Calculated properties

## non-crystalline Zr₂Al₂O₇, Ta_{Zr} center, averaged over sites
r²SCAN results
remark: the same calculation in HSE06 failed its lab check; a learned potential made the glass
transition level above valence band (+1/0): 3.54 eV
transition level above valence band (0/-1): 3.98 eV
transition level above valence band (+1/-1): 3.76 eV

## non-crystalline TiO₂, Zn_{Ti} center, averaged over sites
r²SCAN results
remark: the same calculation in HSE06 failed its lab check; a learned potential made the glass
transition level above valence band (0/-1): 1.39 eV
transition level above valence band (-1/-2): 0.66 eV
transition level above valence band (0/-2): 1.03 eV

## non-crystalline HfO₂, Os_{Hf} center, averaged over sites
r²SCAN results
remark: the same calculation in HSE06 failed its lab check; a learned potential made the glass
transition level above valence band (+2/+1): 1.08 eV
transition level above valence band (+1/0): 2.08 eV
transition level above valence band (0/-1): 2.74 eV
transition level above valence band (-1/-2): 3.19 eV

## non-crystalline Al₂O₃, Li_{Al} center, averaged over sites
r²SCAN results
remark: the same calculation in HSE06 failed its lab check; a learned potential made the glass
transition level above valence band (0/-1): 0.64 eV
transition level above valence band (-1/-2): 0.85 eV
transition level above valence band (0/-2): 0.74 eV

## amorphous SiO2, interstitial Au, mean over sites
r²SCAN results
remark: the same calculation in HSE06 failed its lab check; a learned potential made the glass
transition level above valence band (+2/+1): -0.76 eV
transition level above valence band (+1/0): 2.92 eV
transition level above valence band (0/-1): 3.87 eV
transition level above valence band (+1/-1): 3.40 eV

## non-crystalline HfSiO₄, Cᵢ center, averaged over sites
r²SCAN results
remark: the same calculation in HSE06 failed its lab check; a learned potential made the glass
transition level above valence band (+3/+2): -0.03 eV
transition level above valence band (+2/+1): 2.73 eV
transition level above valence band (+1/0): 2.13 eV
transition level above valence band (0/-1): 2.93 eV
transition level above valence band (-1/-2): 3.18 eV
transition level above valence band (-2/-3): 3.95 eV

## non-crystalline La₂O₃, Cᵢ center, averaged over sites
r²SCAN results
remark: the same calculation in HSE06 failed its lab check; a learned potential made the glass
transition level above valence band (-1/-3): 2.71 eV
transition level above valence band (-2/-4): 2.85 eV
transition level above valence band (+2/-2): 2.71 eV
transition level above valence band (+2/-3): 2.72 eV

## non-crystalline SnO₂, Oᵢ center, averaged over sites
HSE results
remark: this method failed its lab check; a learned potential made the glass; often metastable
transition level above valence band (0/-1): 2.39 eV
transition level below conduction band (0/-1): -0.08 eV